DFT results

formula, symmetry, functional, atomic volume [Å³/atom]
HfSrP2, "R-3m, #166", SevenNet-l3i5 (machine-learned potential), 22.9